Computed values

We ran HSE06 hybrid DFT on Ca2ZnO3 [Cmc2_1, no. 36] and found that its calculated E_g (direct) is 4.20 eV.
We ran phonons alone in r2SCAN, at 300 K on Sc2Zr2N3 [C2/m, no. 12] and found that its conduction-electron mean free path at 300 K calculated with r2SCAN plus any correction for spin-orbit interaction is 6.2 nm and its phonon-limited electrical resistivity at 300 K is 39.07 μΩ·cm.
When the (001) surface of HfMoGe [Pnma] is calculated with r2SCAN+rVV10, the E_vac − E_F is 4.43 eV.
When Ba4SI3 [R-3m] is calculated with r2SCAN+rVV10, the V/N is 38.9 Å3/atom.
When TiICl2 [P-1] is calculated with r2SCAN+U+rVV10 (remark: the magnetic order is undecided), the maximum local magnetic moment is 0.84 μ_B, the spontaneous magnetization is 0.10 T and the lowest energy among non-FM spin configurations, referenced to FM is 0.0 meV per magnetic atom.
When the (101) face of perovskite CaRhO3 is calculated with r2SCAN meta-GGA, the E_surf is 1.41 J m⁻².
When CaSn2O3 [Pnma, no. 62] is calculated with AMSET without the carriers' screening of phonons (r2SCAN's bands fitted to HSE06's, with spin-orbit coupling), the POP share of the total hole scattering rate at 600 K (pure crystal) is 97 %, the best-to-worst-axis S²σ ratio at 600 K from AMSET, at the hole concentration that maximises the best-axis S²σ is 11.9, the maximum p-type power factor along the best axis at 600 K from AMSET is 5.7 μW/(cm K²), the AMSET electrical conductivity at 600 K for a hole concentration of 10¹⁹ cm⁻³ is 11 S/cm and the AMSET carrier mobility at a p-type doping level of 10¹⁹ cm⁻³ and T = 600 K is 7 cm²/Vs.
When V2Si2O7 [P-1, no. 2] is calculated with Boltzmann equation in r2SCAN+U, the wave-like tunneling fraction of the lattice thermal conductivity at 300 K from the Boltzmann transport equation with r2SCAN+U is 6.00 % and the mean phonon Γ/ω at 300 K (r2SCAN+U BTE) is 2.20 %.